Computed values

[HSEsol] trigonal KNaPH in P3m1: conduction-band effective mass = 0.28 m_0